First-principles data

[PET-OMat-S (machine-learned potential)] BaPbSn2O6 (Amm2), +1.6% biaxial strain in the (001) plane: atomic volume = 14.8 Å³/atom